{"compound": "tetragonal Sr₂Na₂NiO₂Se₂", "space_group": "I4/mmm, No. 139", "method": "PBEsol", "average volume per atom [Å^3/atom]": 18.4}